DFT results

formula, system, functional, remark, TS distance between the Ge and Si atoms that become bonded [Å], TS distance between the Ge and Cl atoms that become bonded [Å], TS bond length of the Si–Cl bond that is cleaved [Å], lower bound on the magnitude of the imaginary frequency at the transition state [cm-1]
Cl-terminated Si(110), "reaction GeCl2(g) + Cl* → GeCl3* (insertion in a surface bond) at a surface Si atom, 1.25 nm² cell", r2SCAN+rVV10, includes the strain of a crowded layer, 2.84, 2.29, 2.65, 160